Simulation summary

crystal	space group	system	theory	result
S4 Se2 Ti3	P3m1, no. 156	-	MGGAC	DOS near E<sub>F</sub> (about ±0.2 eV) 0.111 states/eV per atom
ordered In<sub>1.5</sub>Al<sub>0.5</sub>S<sub>3</sub>	Cm, no. 8	-	r2SCAN+D3(BJ)	volume per atom 22.4 Å^3/atom
C1 Ge2 Sn1	R3m, no. 160	at 2 GPa	BEEF-vdW	DOS near E<sub>F</sub> (about ±0.2 eV) 0.070 states/eV per atom
Ag1 Au5 Pt2	I4/mmm, no. 139	-2% uniaxial deformation along [110]	r2SCAN+rVV10	DOS near E<sub>F</sub> (about ±0.2 eV) 0.384 states/eV per atom